Simulation summary

crystal  symmetry  functional  remark  formation energy [eV/atom]
Na2HgSnSSe3  Cm  PET-MAD-S 1.6 (machine-learned potential)  -  -0.76
tetragonal V$_{2}$Ag$_{3}$  I4/mmm  r2SCAN meta-GGA  -  0.41
cubic ordered Ta$_{0.75}$Nb$_{0.25}$NiGa  P-43m  DFT (PBEsol)  -  -0.37
Sn3Ge2C  I-4m2  r2SCAN+D3(BJ)  -  0.45
orthorhombic Sc$_{2}$InN$_{3}$  Immm  DFT-LDA  -  -1.54
tetragonal Cs$_{2}$HgSnSe$_{4}$  I-4  DFT (PBEsol)  -  -0.73
K3AuSeS  R3c  WC  doubtful: it includes the strain energy of another functional's geometry  -0.95
rhombohedral Ti$_{2}$W$_{3}$  R-3m  PET-OMAD-S (machine-learned potential)  -  -0.07
TlGeSbI₆  P312, no. 149  SevenNet-0 (machine-learned potential)  -  -0.58
trigonal TiTaN$_{2}$  P-3m1  DFT (PBEsol)  -  -1.40
Cs2SnBrI3  Immm  r2SCAN+D3(BJ)-ATM  -  -1.54
monoclinic ordered AuAlSe$_{0.5}$S$_{1.5}$  Pm  r2SCAN+D3(BJ)  -  -0.79